r2SCAN gives rhombohedral SnP2S6 (space group R3, no. 146) a powder SHG coefficient of 18.6 pm/V, a maximum second-order NLO coefficient d for co-polarized fundamental and SH waves of 25.4 pm/V and a Miller's rule coefficient Δ of 0.131 pm/V.